Computed values

compound	theory	remark	ΔH_rxn at 298 K [kJ mol⁻¹]
homogeneous gas-phase protolytic reaction between TiI4 and H2O2 producing Ti(OOH)I3 and HI	r2SCAN-D4//ωB97X-D3(BJ)	the same calculation in ωB97M-V missed its lab check on transition metals' reaction enthalpies	-26.0